reaction Ir(CH2CHCHCH2)(Cp)* → Ir(cyclo[CCHCHCHCH])(CH2CHCHCH2)* + H* on Ir(211) precovered with 1.6 (Cp) per nm², 1.82 nm² of surface per periodic cell by harmonic transition-state theory on RPBE//rev-vdW-DF2 (remark: the barrier may be too high, as the path starts above the reactants' lowest state; may be too fast, as any rise to the separated fragments isn't counted) → log10 of the forward rate constant in s⁻¹ (200 °C) -7.1, log10 of the forward rate constant in s⁻¹ (300 °C) -3.8, log10 of the forward rate constant in s⁻¹ (400 °C) -1.5, log10 of the reaction probability per collision from the gas (300 °C, if the layer doesn't block it) -9.4
reaction Ru(C2H5)Cp(CO)2* → Ru(C2H5)Cp(CO)* + CO* on Ru(10-15) precovered with 8.9 CO per nm², 1.69 nm² of surface per periodic cell by harmonic transition-state theory on r²SCAN+rVV10//rev-vdW-DF2 (remark: the same calculation in rev-vdW-DF2 missed its lab check on clean surfaces' barriers; may be too fast, as any rise to the separated fragments isn't counted) → log10 of the forward rate constant in s⁻¹ (200 °C) 4.9, log10 of the forward rate constant in s⁻¹ (300 °C) 6.3, log10 of the forward rate constant in s⁻¹ (400 °C) 7.3
the reaction CH3CO* → CH3C* + O* on Al-terminated NiAl(100) by harmonic transition-state theory on optB88-vdW//rev-vdW-DF2 (remark: the same calculation in rev-vdW-DF2 missed its lab check on barriers) → log10 of the forward rate constant in s⁻¹ (200 °C) 10.3, log10 of the forward rate constant in s⁻¹ (300 °C) 10.8, log10 of the forward rate constant in s⁻¹ (400 °C) 11.2, log10 of the backward rate constant in s⁻¹ (300 °C, per site at unit coverages) 2.3
reaction Hf(CH3O)(MeCp)2(CH3)* + H* → Hf(MeCp)2(CH3)* + CH3OH* on Si-terminated HfSi(210) (axes b < c < a) by harmonic transition-state theory on RPBE//rev-vdW-DF2 → log10 of the forward rate constant in s⁻¹ (200 °C, per site at unit coverages) -3.5, log10 of the forward rate constant in s⁻¹ (300 °C, per site at unit coverages) -0.5, log10 of the forward rate constant in s⁻¹ (400 °C, per site at unit coverages) 1.5, log10 of the backward rate constant in s⁻¹ (300 °C, per site at unit coverages) 3.2
reaction MoH2(EtCp)2* + O* → MoH2(cyclo[C(CHCH3)CHCHCHCH])(EtCp)* + OH* on Mo(110) precovered with 9.1 O per nm², 1.75 nm² of surface per periodic cell by harmonic transition-state theory on rev-vdW-DF2 (remark: this method missed its lab check on clean surfaces' barriers; an adsorbate's ring lies on the surface, and has nearly left its metal; a lower minimum lies just before the saddle; may be too fast, as any rise to the separated fragments isn't counted) → log10 of the forward rate constant in s⁻¹ (200 °C, per site at unit coverages) -1.3, log10 of the forward rate constant in s⁻¹ (300 °C, per site at unit coverages) 0.9, log10 of the forward rate constant in s⁻¹ (400 °C, per site at unit coverages) 2.4
reaction Al(CH3CH(CH2)CH3)Cl* → Al(CH3CH(CH2)CH3)* + Cl* on Al/Cu-terminated η2-CuAl(001) (axes b < c < a) by harmonic transition-state theory on rev-vdW-DF2 (remark: this method missed its lab check on barriers) → log10 of the forward rate constant in s⁻¹ (200 °C) 7.6, log10 of the forward rate constant in s⁻¹ (300 °C) 8.5, log10 of the forward rate constant in s⁻¹ (400 °C) 9.1, log10 of the backward rate constant in s⁻¹ (300 °C, per site at unit coverages) 9.1
*Al(C2H5)3 + *RuCl4 → *Al(C2H5)3Cl + *RuCl3 on the mixed Al/Ru-terminated RuAl(110) surface by harmonic transition-state theory on optB88-vdW//rev-vdW-DF2 (remark: the same calculation in rev-vdW-DF2 missed its lab check on barriers; close to its periodic image, so may depend on the cell's size; the path's real top is probably higher; only an estimate, as no saddle converged; further bonds break past the saddle) → log10 of the forward rate constant in s⁻¹ (200 °C, per site at unit coverages) -6.9, log10 of the forward rate constant in s⁻¹ (300 °C, per site at unit coverages) -3.4, log10 of the forward rate constant in s⁻¹ (400 °C, per site at unit coverages) -1.0
dissociation of adsorbed BHF$_{2}$ into adsorbed BF$_{2}$ and H on Rh(100) by harmonic transition-state theory on rev-vdW-DF2 (remark: this method missed its lab check on barriers; no saddle was found on the path) → log10 of the forward rate constant in s⁻¹ (200 °C) 13.0, log10 of the forward rate constant in s⁻¹ (300 °C) 13.1, log10 of the forward rate constant in s⁻¹ (400 °C) 13.1, log10 of the backward rate constant in s⁻¹ (300 °C, per site at unit coverages) 3.8, log10 of the reaction probability per collision from the gas (300 °C) -0.8